First-principles data

| formula | case | functional | shortest bond from adsorbate Cl to surface Ti [Å] |
|---|---|---|---|
| atomic chlorine adsorbate on unpassivated TiN(100) | θ = 0.86 nm⁻² | vdW-DF2 | 2.38 |